Simulation summary

a single Ta atom on unsupported monolayer hexagonal BN with one B vacancy at 4% equibiaxial tensile strain (relaxed adsorption geometry) was studied in r2SCAN+rVV10 (remark: this method missed its lab check), where its distance from the sheet's mid-plane equals 0.99 Å.